## diamond-cubic Ge (Fd-3m), Hf on Ge's site
DD-RSH-CAM results
distance from the Hf atom to its nearest neighbour, Ge (charge 0): 2.64 Å
displacement of the Hf atom from the lattice site (charge 0): 2.09 Å
distance from the Hf atom to its nearest neighbour, Ge (charge -1): 2.64 Å
displacement of the Hf atom from the lattice site (charge -1): 2.18 Å